First-principles data

When a pair made of silicon-site magnesium and a silicon-on-nitrogen antisite in beta-Si$_3$N$_4$ (on the N site with 3 Si neighbours at a mean 1.74 Å, net spin 1 μB at charge -2 and 0 μB at charge -3) is calculated with r2SCAN (remark: the pair isn't bound at some charges; such values missed their lab check), the emission width at 0 K (hole capture at charge -3) is 0.56 eV.

We ran r2SCAN on a pair made of aluminum-site lanthanum and a vacant oxygen site in alpha-Al$_2$O$_3$ [R$\bar{3}$c, #167] (net spin 0 μB at charge 0 and 1 μB at charge -1) (remark: such values missed their lab check) and found that its emission width at 0 K (hole capture at charge -1) is 0.64 eV.

We ran r2SCAN on Mg on Si's site next to interstitial C in 4H-SiC [P63mc] (on the quasi-cubic site of Si, net spin 0 μB at charge 0 and 1 μB at charge -1) (remark: such values missed their lab check) and found that its emission width at 0 K (hole capture at charge -1) is 0.34 eV.

When a pair made of aluminum-site magnesium and the hydrogen interstitial in w-AlN (net spin 1 μB at charge +1 and 0 μB at charge 0) is calculated with HISS (remark: such values missed their lab check), the emission width at 0 K (electron capture at charge +1) is 0.64 eV.

We ran DD-r2SCAN on N on O's site next to a vacancy of Ga in β-Ga2O3 [C2/m] (on the Ga site with 4 O neighbours at a mean 1.84 Å and the O site with 3 Ga neighbours at a mean 1.87 Å, net spin 0 μB at charge +2 and 1 μB at charge +1) (remark: one charge is never the lowest (negative U); the same atoms are lower as another defect; it has rearranged away from the named sites; the host also self-traps holes; such values missed their lab check) and found that its emission width at 0 K (hole capture at charge +1) is 0.65 eV.

When silicon-site technetium in α-quartz SiO$_2$ (net spin 2 μB at charge +1 and 1 μB at charge 0) is calculated with HISS (remark: the spin is unsure; such values missed their lab check), the emission width at 0 K (electron capture at charge +1) is 0.59 eV and the emission width at 0 K (hole capture at charge 0) is 0.62 eV.

When a pair made of a platinum substitutional and a selenium substitutional in diamond cubic Si (net spin 0 μB at charge +2 and 1 μB at charge +1) is calculated with r2SCAN (remark: such values missed their lab check), the emission width at 0 K (electron capture at charge +2) is 0.06 eV.